DFT results

We ran TASK on NbIrPb [F-43m] and found that its electron band mass is 0.27 m_0.
We ran LDA on MgCdSeS [I4$_1$md] (remark: doubtful) and found that its electron band mass is 0.25 m_0.
When SrLaYF$_8$ [C2] is calculated with GGA-PBEsol (remark: doubtful: two programs disagree under PBEsol), the electron band mass is 4.12 m_0.
We ran LDA on Ga2GeTe [I-42d] and found that its electron band mass is 0.02 m_0.